We ran r²SCAN+rVV10 on cubic Cu3NbSe4(110) on top of cubic GaAs(110) and found that its work of separation is 0.777 J/m², its shortest interatomic distance across the interface is 2.30 Å and its interface dipole potential step ΔV is -0.205 eV.
When tetragonal Sr4P2O(101) on top of orthorhombic BaSiO3(001) is calculated with r²SCAN+rVV10, the work of separation is 0.778 J/m², the shortest interatomic distance across the interface is 2.47 Å and the interface dipole potential step ΔV is 0.473 eV.
We ran r²SCAN+rVV10 on tetragonal TeO2(110) on top of trigonal Sm2O2S(0001) and found that its work of separation is 0.763 J/m², its shortest interatomic distance across the interface is 2.19 Å and its interface dipole potential step ΔV is 0.0590 eV.
When hexagonal LiO(10-10) on top of hexagonal AlN(10-10) is calculated with r²SCAN+rVV10, the work of separation is 1.16 J/m², the shortest interatomic distance across the interface is 1.85 Å and the interface dipole potential step ΔV is -2.31 eV.